- O-covered Cu(111) at a coverage of 1.5 O atoms/nm², starting from the clean surface, reaction O(g) → O(surface), A = 0.66 nm² per surface cell: rev-vdW-DF2//r2SCAN+rVV10 (remark: r2SCAN+rVV10 missed its lab check) mean ΔE_rxn from zero up to this coverage -4.73 eV
- amorphous HfO2 with 2.5 oxygen atoms per nm² of its clean surface exchanged for bromine at 2 Br per O, reaction O(surface) + Br2(g) → 2 Br(surface) + 1/2 O2(g), A = 1.20 nm² per surface cell: rev-vdW-DF2//r2SCAN+rVV10 (remark: not checked against measurements; a rebuilt layer, which a real surface needn't reach; one patch of a glass that a learned potential made) mean ΔE_rxn from zero up to this coverage -0.18 eV
- rearranged configuration of the OH-covered amorphous Al2O3 surface after exchange of 1.8 OH groups per nm² for F, reaction OH(surface) + 1/2 F2(g) → F(surface) + 1/2 O2(g) + 1/2 H2(g), A = 1.11 nm² per surface cell: r2SCAN+rVV10 (remark: not checked against measurements; one patch of a glass that a learned potential made) mean ΔE_rxn from zero up to this coverage -0.84 eV
- N adsorbed on clean Ge(100)-p(2×2) with tilted dimers, 1.6 atoms/nm², reaction NH3(g) → N(surface) + 3/2 H2(g), A = 1.28 nm² per surface cell: RPBE//r2SCAN+rVV10 (remark: r2SCAN+rVV10 missed its lab check on metals; a rebuilt layer, which a real surface needn't reach) mean ΔE_rxn from zero up to this coverage 1.39 eV